DFT (r2SCAN) predicts that GaPt2Si (space group Pmmn) has a plasma frequency of 7.16 eV, a rms Fermi velocity of 9.85 ×10⁵ m/s, a resistivity times mean free path of 9.80 ×10⁻¹⁶ Ω m², a lowest plasma frequency of 5.75 eV, a highest plasma frequency of 8.13 eV and a resistivity times mean free path along best axis of 7.49 ×10⁻¹⁶ Ω m². DFT (r2SCAN) gives Al7Ni16Zr6 (space group Fm-3m) an absorption of a small sphere in water (400 to 700 nm) of 15 μm²/μm³ and an absorption of a small sphere in water (700 to 1350 nm) of 5.2 μm²/μm³.